{"compound": "magnesium aluminum oxide spinel", "space_group": "Fd-3m, cubic", "system": "Ar(i) center", "method": "r²SCAN", "Bader charge on Ar for defect charge state q = +2 [e]": -0.09, "Bader charge on Ar for defect charge state q = +1 [e]": -0.09, "Bader charge on Ar for defect charge state q = 0 [e]": -0.10}